With GGA-PBE, we obtain for a (110) slab of Sn4Cu (Ccce) (8.5 Å film) a workfunction of 4.0 eV.
Calculations on a (100) slab of NiIrRuSi6 (Imm2) (3.9 Å film) with GGA-PBEsol yield a workfunction of 4.8 eV.
Calculations on a (11-20) slab of Ni2Pd (P-3m1) (4.0 Å film) with GGA-PBE yield a workfunction of 4.6 eV.
Calculations on the (001) surface of WMo2 (Fmmm) (13.3 Å film) with GGA-PBE yield a workfunction of 4.1 eV.
Calculations on a (100) slab of MoTi (Cmmm) (11.1 Å film) with PBE+D2 yield a workfunction of 3.7 eV.
Calculations on a (100) slab of SnRh2 (Pnma) (8.3 Å film) with GGA-PBEsol yield a workfunction of 4.5 eV.
With WC, we obtain for a (001) slab of cubic scandium mononitride (11.3 Å film) a workfunction of 3.6 eV.
With DFT-LDA, we obtain for a (010) slab of Al2PtCo (Pmc21) (20.6 Å film) a workfunction of 5.1 eV.